* second saddle point along the reaction coordinate for Ge–O cleavage by OH⁻ in water (GeO2 modeled as a Ge(OH)3-OGe(OH)3 cluster), 6 further explicit waters, etchant at 1 mol/L, associative path; at this point: Ge-O breaks: ωB97M-V/SMD//B3LYP-D4 WBI(Ge–O_leaving) 0.13, net atomic charge of the germanium centre from intrinsic atomic orbitals 1.75 e, IAO-derived partial atomic charge on the O being displaced -1.00 e
* third intermediate in the aqueous cleavage of the Ge-O bond of Ge(OH)3-OH by H2O2 (keeping its O-O bond), 3 further explicit waters, etchant at 1 mol/L, associative path; at this point: adduct: ωB97M-V/SMD//B3LYP-D4 WBI(Ge–O_leaving) 0.37, net atomic charge of the germanium centre from intrinsic atomic orbitals 1.73 e, IAO-derived partial atomic charge on the O being displaced -0.70 e
* first intermediate in the aqueous cleavage of the Ge-O bond of Ge(GeH3)3-OH (a cluster model of germanium) by HF2⁻, 3 further explicit waters, etchant at 1 mol/L, associative path; at this point: adduct: ωB97M-V/SMD//B3LYP-D4 WBI(Ge–O_leaving) 0.53, WBI of the newly formed Ge–F bond 0.16
* TS1 structure on the aqueous-phase pathway for Ge–O scission of Ge(OH)3-OGe(OH)3 (a molecular model of GeO2) by the OH⁻ anion, no further explicit waters, etchant at 1 mol/L, associative path; at this point: Ge-O forms and H transfer: ωB97M-V/SMD//B3LYP-D4 WBI(Ge–O_leaving) 0.71, net atomic charge of the germanium centre from intrinsic atomic orbitals 1.72 e, IAO-derived partial atomic charge on the O being displaced -0.97 e, Wiberg bond order of the Ge–O bond being formed 0.33
* the sixth transition state in the aqueous cleavage of the Ge-O bond of Ge(OH)3-OSiH3 (a cluster model of SiGe's oxide) by oxalic acid, 3 further explicit waters, etchant at 1 mol/L, associative path; at this point: H transfer: ωB97M-V/SMD//B3LYP-D4 WBI(Ge–O_leaving) 0.35, net atomic charge of the germanium centre from intrinsic atomic orbitals 1.71 e, IAO-derived partial atomic charge on the O being displaced -0.82 e
* fourth transition state in the aqueous cleavage of the Ge-O bond of GeF3-OSi(OH)3 (a cluster model of a silicate of Ge) by F⁻, 3 further explicit waters, etchant at 1 mol/L, associative path; at this point: Ge-O breaks: ωB97M-V/SMD//B3LYP-D4 WBI(Ge–O_leaving) 0.07, net atomic charge of the germanium centre from intrinsic atomic orbitals 1.89 e, IAO-derived partial atomic charge on the O being displaced -0.92 e
* first transition state for Ge–O bond cleavage in Ge(OH)3-OGe(OH)3 (GeO2 cluster model) by HF in water, 4 further explicit waters, etchant at 1 mol/L, associative path; at this point: Ge-F forms: ωB97M-V/SMD//B3LYP-D4 WBI(Ge–O_leaving) 0.74, net atomic charge of the germanium centre from intrinsic atomic orbitals 1.77 e, IAO-derived partial atomic charge on the O being displaced -0.93 e, Wiberg bond order of the Ge–F bond being formed 0.14